BaMgS2 (space group Cmcm)
functional: HSE06
formation energy per atom: -1.93 eV atom⁻¹